formula, functional, TS C···Br distance (bond cleavage) [Å], magnitude of the imaginary frequency at the transition state in the rigid-slab approximation [cm⁻¹], net atomic Bader charges summed over the adsorbate in the transition state [e], "ZPE correction to Ea,fwd [eV]"
decomposition of surface-bound CH3Br to surface-bound CH3 and bromine adatom on Mo(111), rev-vdW-DF2, 2.23, 151, -0.30, -0.05
the reaction CH3Br* → CH3* + Br* on Si-terminated C49-TiSi2(021) (axes a < c < b), rev-vdW-DF2, 2.62, 265, -0.47, -0.08